Calculated properties

r2SCAN+D3(BJ) run on AlScGe2O7 (space group C2, no. 5) finished: calculated Eg^dir = 4.851 eV